Simulation summary

Within ωB97X-D3(BJ), gaseous Nb(tBu)F4⁺ (doublet, cation of: (tert-butyl)tetrafluoroniobium) (remark: the ion is at best metastable) is found to have a Hirshfeld charge on the Nb atom of 1.24 e, a Hirshfeld charge on the tert-butyl ligand of 0.37 e, a least positive Hirshfeld charge on one F atom of -0.16 e, a most positive Hirshfeld charge on one F atom of -0.15 e, a Hirshfeld spin population on the Nb atom of 0.17 and a Hirshfeld spin population on the tert-butyl ligand of 0.77.